AlGa2As3 (No. 156), Zn_Al (site 2 of 2), 1 out of 6 by GGA-PBEsol => a-axis lattice constant 4.024 Å, lattice constant c 19.62 Å, average distance from the dopant site to its 4 nearest neighbors 2.429 Å, volume change per atom -0.298 %
(010)-oriented AlBN2 surface (No. 8), slab thickness = 6.7 Å by optB88-vdW => ionization potential 4.98 eV
Zn2SnGeO6 (C2/m) by SevenNet-0+D3(BJ) (machine-learned potential) => enthalpy of formation -1.62 eV atom⁻¹
Ta3SiC4 (No. 215) by BLYP => calculated bandgap 0.00 eV
W6C5 (No. 12) by GGA-PBEsol => calculated bandgap 0.00 eV
ZrTi2TaSi8 (Pmm2), Sb substituting for Si (site 4 of 8), 12.5% Sb by GGA-PBEsol => average DOS within approximately ±0.4 eV of the Fermi level 0.476 states/eV per atom
CdF2, slab model of the (111) surface, thickness ≈ 10 Å, H substituted for the outermost F by r²SCAN => electron affinity χ 3.14 eV
chalcopyrite GaCuSe2 by GGA-PBE (remark: doubtful: it includes the strain energy of another functional's geometry) => enthalpy of formation -0.44 eV atom⁻¹; vs expt.: formation enthalpy = -316.6 kJ/mol, or -0.8203 eV/atom
Nb2O5 (Pmmn), (010) surface, 19.3 Å film by GGA-PBEsol => ionization potential 5.73 eV; vs expt.: Nb2O5 (phase not stated): ionisation energy = 7.79 eV
TiVS4 (P2/m) by PBE+D3(BJ) => enthalpy of formation -1.19 eV atom⁻¹
HgCdSTe (No. 160) by PET-OMat-S (machine-learned potential) => enthalpy of formation -0.28 eV atom⁻¹
GaInSSe (No. 156), freestanding sheet, layer count 1 by PBE+D3 (remark: doubtful) => ionization potential 5.96 eV
(0001)-oriented 4H-Ge surface, hydrogen-terminated film, 20.0 Å thick by HSE => ionization potential 4.63 eV
Mo2W2S7Se (No. 156), v_S[0] (site 2 of 7), 36 atoms per supercell by r2SCAN+D3(BJ) => mean outward NN displacement Δr around the defect -0.007 Å, largest host-atom relaxation distance 0.079 Å
Sn2SSe3 (P3m1), neutral Se-on-Sn antisite (next to 6 Se), 24-atom cell by LAK => calculated largest energy gap near the Fermi level 1.073 eV, calculated energy gap between occupied and unoccupied states 1.073 eV
NbTa2N3 (No. 143), v_N[0] (next to 2 Nb and 3 Ta), vs. pure elements, 36 atoms/cell by SevenNet-0 (machine-learned potential) => formation enthalpy 2.09 eV